DFT results

| Formula | Symmetry | System | Method | Remark | Result |
|---|---|---|---|---|---|
| AgInTe2 | Pna21, no. 33 | Zn replacing In, 1 out of 8 | DFT (LDA) | doubtful: it includes the strain energy of another functional's geometry | substitution energy E_sub 0.3 eV |
| PdBiAs | P213 | (001) surface, 6.3 Å film | r2SCAN+SOC | doubtful | electronic DOS in a window of about ±0.2 eV centered on the Fermi energy 0.458 states/eV per atom |
| K4ZnSb2 | R-3m | (11-20) surface, 14.8 Å film | hybrid DFT (HSE06) | - | E_vac − E_CBM 2.3 eV |
| GeSbTe3 | R-3, no. 148 | two-dimensional (2D) nanosheet, 2-layer slab | r2SCAN+D3(BJ)-ATM | - | VBM depth below vacuum 4.9 eV |
| LaNiO6I(11-20) surface | P312, no. 149 | 10.4 Å slab | HSE12s | - | VBM depth below vacuum 7.2 eV |
| Ag3Zn3Ga2 | C2/m, no. 12 | - | DFT (r2SCAN) | - | lattice parameter a 17.36 Å; cell parameter along the b axis 3.459 Å; cell parameter along the c axis 4.328 Å; crystal density 8.432 g/cm³; average nearest-neighbor distance 2.628 Å; β (conventional cell) 92.82 degrees |
| Ca2Pd3 | - | thin (110)-oriented layer, thickness of about 9 Å, with substitution of the outermost Ca by Ba | hybrid DFT (HSE06) | - | calculated band gap 0.0 eV |
| AcZn2VN4 | I-42m | (100) surface, 8.0 Å film | hybrid DFT (HSE06) | - | E_vac − E_CBM 4.2 eV |
| ScNbGe | I4/mmm, no. 139 | neutral Ge-on-Sc antisite, 30-atom supercell, elemental reference states | DFT (r2SCAN) | - | E_f 2.7 eV |
| W4IrRh3Ni16 | P-43m, no. 215 | - | MACE-MPA-0 (machine-learned potential) | - | arithmetic mean of the Voigt and Reuss shear moduli 135.2 GPa; Young's modulus (Voigt–Reuss–Hill average) 352.5 GPa; highest Γ-point phonon frequency of the simulation cell 399.3 cm-1; ΔE_mix vs. F-43m WRhNi4 and F-43m WIrNi4 -0.041 meV atom⁻¹; polycrystalline Poisson's ratio ν (Hill average) 0.304; aggregate compressional wave velocity VP 6.190 km/s |
| Ba4SnGeO8 | Pm, no. 6 | - | hybrid DFT (HSE06) | - | ΔE_mix vs. Ama2 Ba2GeO4 and Ama2 Ba2SnO4 5.933 meV atom⁻¹ |
| Ge5Si(110) surface | C2/m, no. 12 | H-passivated thin film, t = 7.6 Å | DFT (LDA) | doubtful: the k-points may have missed a band edge, or a crossing of bands | E_vac − E_CBM 3.2 eV |
| NbNiSi | Pnma | (001) surface, 3.5 Å film | DFT (PBEsol) | - | electron work function 4.2 eV |
| La2ZnCrO6 | R-3, no. 148 | Sb replacing Zn, 1 out of 4 | DFT (r2SCAN) | - | total spin magnetic moment of the cell 11 μB; maximum atom-resolved spin moment 2.332 μB |
| Ru5Ir | P-62m, no. 189 | - | DFT (PBEsol) | - | bulk modulus K 356 GPa |
| Al2BP2As(100) surface | I-4m2, no. 119 | 9.1 Å slab | mBEEF | - | E_vac − E_CBM 5.1 eV |